Calculated properties

crystal  symmetry  functional  volumetric mass density [g/cc]  signed distance to the hull of all other phases (positive above) [meV atom⁻¹]
BiAuNa₂  Cmcm  r2SCAN  7.02  -33